Calculated properties

Task: estimate the optB88-vdW result for neutral S on the Se site (SSe) (site 5 of 5) in TaSn2SSe5 (P3m1) (36-atom cell).
Answer: density of states within about 0.4 eV of the Fermi level 0.290 states/eV per atom

Task: estimate the DFT-r2SCAN result for the (110) surface of MnFeAs (F-43m) (3.8 Å film) (remark: doubtful).
Answer: work function 3.76 eV

Task: estimate the DFT-HSE06 result for substitutional Au on the Ge site (AuGe) in chalcopyrite ZGP (1 in 8) (remark: doubtful: it includes the strain energy of another functional's geometry).
Answer: substitution energy 2.78 eV

Q: What does MACE-MPA-0 (machine-learned potential) give for Cs4Sn3PbBr12 (I4/m)?
A: The shear modulus (Hill average) is 7.87 GPa, the Young's modulus (Hill average) is 20.53 GPa, the highest zone-centre vibration of the computed cell is 162.6 cm⁻¹, the energy of mixing from CsPbBr3 and CsSnBr3 in the P4/mbm structure is 2.334 meV/atom, the Poisson's ratio (Hill average) is 0.304 and the longitudinal speed of sound in a polycrystal is 2.592 km/s.

Q: What does DFT-HSE06 give for the (110) surface of Ir4Ni5 (I4/mmm) (11.0 Å film) (remark: doubtful: it includes the strain energy of another functional's geometry)?
A: The surface energy is 2.68 J/m².

Task: estimate the r2SCAN+D3(BJ) result for the (100) face of Hf5C4N (C2/m) (18.7 Å film).
Answer: density of states within about 0.2 eV of the Fermi level 0.263 states/eV per atom

Q: What does DFT-PBEsol give for a slab model of the (100) surface of ScGeTe (about 10 Å thick (on the ordered crystal's own axes))?
A: The work function is 4.39 eV.

Q: What does DFT (LDA) give for Os substituting for Fe (site 3 of 5) in Fe10O11 (P-1) (1 in 20) (remark: not the ground state)?
A: The density of states within about 0.4 eV of the Fermi level is 0.709 states/eV per atom, the spin polarisation near the Fermi level is -49.29 %, the net spin moment of the cell is 79.36 μB and the largest spin moment on one atom is 3.722 μB.

Task: estimate the r2SCAN+D4+SOC result for the (11-20) surface of Ba3Au (R-3m) (9.2 Å film).
Answer: work function 2.35 eV

Task: estimate the PET-MAD-S 1.6 (machine-learned potential) result for substitutional Cu on the Zn site (CuZn) (8-fold site) in BaMg6Zn4 (P-6m2) (1 in 12).
Answer: substitution energy 0.29 eV

Task: estimate the DFT-PBEsol result for IrRhIn2 (Fm-3m).
Answer: density of states within about 0.2 eV of the Fermi level 0.578 states/eV per atom and mean Fermi velocity 3.964 10⁵ m/s

Task: estimate the DFT-r2SCAN result for substitutional Sn on the Ge site (SnGe) in LaPd4Ge2 (P4_2/mnm) (1 in 8).
Answer: lattice constant a 7.996 Å, lattice constant c 3.948 Å, mean distance from the doped site to its 6 nearest neighbours 2.674 Å and change in volume per atom 1.614 %

Q: What does DFT-PBEsol give for the (11-20) face of AuAg4In (P3m1) (8.9 Å film)?
A: The work function is 4.28 eV.

Task: estimate the DFT-r2SCAN result for CdMg5O6 (Cm).
Answer: formation energy -2.61 eV per atom

Task: estimate the DFT-PBEsol result for CrPd3Au (C2/c) (remark: not the ground state).
Answer: density of states within about 0.2 eV of the Fermi level 1.216 states/eV per atom, spin polarisation near the Fermi level 58.05 % and largest spin moment on one atom 3.093 μB

Q: What does SG4 give for the (001) surface of In2SnO5 (Cmcm) (15.7 Å film)?
A: The ionization potential is 6.27 eV.